When a neutral S vacancy in Se2S [P21] (48-atom cell) is calculated with r2SCAN+D3(BJ), the mean outward shift of the defect site's first shell of neighbours is -0.318 Å and the largest shift of a host atom is 0.571 Å. We ran DFT (r2SCAN) on a neutral Te-site vacancy (site 3 of 3) in Zn2Hg3Se2Te3 [Cm, #8] (30 atoms per supercell) and found that its mean outward shift of the defect site's first shell of neighbours is -0.193 Å and its largest shift of a host atom is 0.923 Å. We ran DFT (r2SCAN) on neutral antisite Mg on the Al sublattice in AlMg3B8 [P6/mmm, #191] (48 atoms per supercell) and found that its mean outward shift of the defect site's first shell of neighbours is 0.026 Å and its largest shift of a host atom is 0.041 Å. We ran DFT (r2SCAN) on a neutral Al vacancy in TiNbAl2 [P4/mmm] (32-atom cell) and found that its mean outward shift of the defect site's first shell of neighbours is -0.020 Å and its largest shift of a host atom is 0.058 Å.